Computed values

| compound | symmetry | theory | remark | calculated band gap [eV] |
|---|---|---|---|---|
| fergusonite lutetium orthotantalate | C2/c | HSE06 hybrid DFT | - | 5.75 |
| V₂Mo₂O₁₁ | C2 | r2SCAN+U | - | 1.64 |
| Cd₂SiTe₄ | I4̄ | DD-RSH-CAM with spin-orbit coupling | - | 1.76 |
| PbDyBi₃Si₃O₁₃ | P3̄ | HSE06 hybrid DFT | 4f levels left out | 4.86 |